At the r2SCAN+rVV10 level, AlSc$_{3}$Si$_{2}$ (Immm, no. 71) (+3.38% shear strain between [100] and [010]) shows a density of states within about 0.2 eV of the Fermi level of 0.543 states/eV per atom, an energy relative to the unstrained cell of 7.164 meV/atom and a shear stress of 3.643 GPa.

According to PBEsol+D3, SnSrS$_{3}$ (R$\bar{3}$c, no. 167) has an electron effective mass of 0.41 m_e.